First-principles data

(100) surface of antipolar orthorhombic (Pbca) Hf0.5Zr0.5O2, long axis a, with water at a chemical potential of -1.5 eV from a free molecule's energy at 0 K, lowest termination found
functional: r2SCAN+rVV10
remark: not checked against measurements
water coverage: 7.5 H2O per nm²

the (201) surface of antipolar orthorhombic (Pbca) ZrO2, long axis a, with water at a chemical potential of -1.5 eV from a free molecule's energy at 0 K, lowest termination found
functional: r2SCAN+rVV10
remark: not checked against measurements
water coverage: 4.0 H2O per nm²